Simulation summary

AlN0.933As0.067 in P63mc, random alloy by r²SCAN → average nearest-neighbor distance d(Al–N) 1.91 Å, average nearest-neighbor distance d(Al–As) 2.27 Å
Zn0.5Mn0.5V2O4 in I41/a, random alloy by r2SCAN+U → average nearest-neighbor distance d(Zn–O) 1.97 Å, average nearest-neighbor distance d(Mn–O) 2.03 Å
Nb0.5V0.5 in Im-3m, random alloy by r²SCAN → mean nearest-neighbour Nb–Nb distance 2.79 Å, average nearest-neighbor distance d(Nb–V) 2.74 Å, mean nearest-neighbour V–V distance 2.67 Å
Ta3BGa in P4/mbm, tetragonal, random substitutional alloy by r²SCAN → average nearest-neighbor distance d(Ta–B) 2.55 Å, average nearest-neighbor distance d(Ta–Ga) 2.64 Å, mean nearest-neighbour B–B distance 2.05 Å, average nearest-neighbor distance d(B–Ga) 2.22 Å, mean nearest-neighbour Ga–Ga distance 2.34 Å
ZrTe1.481S0.519 in P-3m1, random alloy by r2SCAN+rVV10 → average nearest-neighbor distance d(Zr–Te) 2.91 Å, average nearest-neighbor distance d(Zr–S) 2.57 Å
YV0.5Cr0.5O3 in Pnma, orthorhombic, random substitutional alloy by r2SCAN+U → average nearest-neighbor distance d(V–O) 2.01 Å, average nearest-neighbor distance d(Cr–O) 1.99 Å
Ca0.5Sr3.5IrO6 in R-3c, rhombohedral, random substitutional alloy by r²SCAN → average nearest-neighbor distance d(Ca–O) 2.49 Å, average nearest-neighbor distance d(Sr–O) 2.61 Å
Pb0.867Cr0.133Te in Fm-3m, cubic, random substitutional alloy by r2SCAN+rVV10 → average nearest-neighbor distance d(Pb–Te) 3.24 Å, average nearest-neighbor distance d(Cr–Te) 3.00 Å
(Lu0.75In0.25)2Si2O7 in C2/m, monoclinic, random substitutional alloy by r²SCAN → average nearest-neighbor distance d(Lu–O) 2.22 Å, average nearest-neighbor distance d(In–O) 2.19 Å
Ba3Bi0.75Sb0.25N in P63/mmc, hexagonal, random substitutional alloy by r2SCAN+rVV10 → average nearest-neighbor distance d(Ba–Bi) 3.92 Å, average nearest-neighbor distance d(Ba–Sb) 3.91 Å